DFT results

Compound  Symmetry  Method  Formation energy from the elements [eV atom⁻¹]
AlGaIn₃As₅  R3m, rhombohedral  PET-MAD-S 1.6 (machine-learned potential)  -0.41
SnK₄GeSe₂Te₂  Pm, monoclinic  HSE  -0.87